Task: estimate the DFT-r2SCAN result for In interstitial near the interface of noncrystalline SiO2 on noncrystalline InGaZnO4 (model 2) (0.6 Å into the amorphous SiO2 from interface 1, bonded to 6 O at charge +3, bonded to 6 O at charge +1) (remark: one site in one model; one charge is only metastable; includes a wider rearrangement of the stack; not converged with the cell's size; the same calculation in HSE06 missed its lab check).
Answer: (+3/+2) charge transition level above the VBM of amorphous InGaZnO4 2.27 eV and (+3/+1) charge transition level above the VBM of amorphous InGaZnO4 1.61 eV